Simulation summary

| crystal | space group | system | functional | electron affinity [eV] |
|---|---|---|---|---|
| monoclinic TaGaOCl4 | C2 | 2D sheet, 3 layers | DFT (LDA) | 5.41 |
| (100)-oriented monoclinic Ga$_5$P$_3$As$_2$ surface | C2 | slab thickness = 17.5 Å | DFT (r2SCAN) | 3.64 |